Crystal, System, Functional, Remark, Result
a free-standing (101) film of 6 cation layers cut from rutile (P42/mnm) GeO2, "2×1 cell, with 5 HF taken up on each face per 46 Å² cell", r²SCAN+rVV10, not checked against measurements; some molecules are loosely bound and turn easily; sensitive to the arrangement of H, mean Bader charge of the cations in cation layer 1 from the higher-vacuum-level face 2.64 e; mean Bader charge of the cations in cation layer 2 from the higher-vacuum-level face 2.59 e; mean Bader charge of the cations in cation layer 3 from the higher-vacuum-level face 2.59 e; mean Bader charge of the cations in cation layer 4 from the higher-vacuum-level face 2.59 e; mean Bader charge of the cations in cation layer 5 from the higher-vacuum-level face 2.59 e; mean Bader charge of the cations in cation layer 6 from the higher-vacuum-level face 2.65 e
"substrate-free HfO2 film 2 cation layers thick, cut parallel to the (110) plane of the tetragonal P42/nmc crystal", "indexing cell: 3.6 × 3.6 × 5.2 Å, in-plane lattice: relaxed, reference area: as cut, surfaces: bare", r²SCAN+rVV10, "not checked against measurements; the film left that phase as it relaxed, and what it became depends on the search", "mean Bader charge of the cations in cation layer 1, counted inward from the surface and averaged over the two faces 2.58 e"